| Formula | Case | Method | Remark | Energy change on moving the solute from an interstitial site in bulk Si to the most stable segregation site [eV] |
|---|---|---|---|---|
| interstitial Cu at the Σ7 (321)[-111] symmetric tilt grain boundary in diamond-cubic Si | charge 0e, solute coverage 1/1.66 nm⁻² | r²SCAN | not checked against measurements | -0.70 |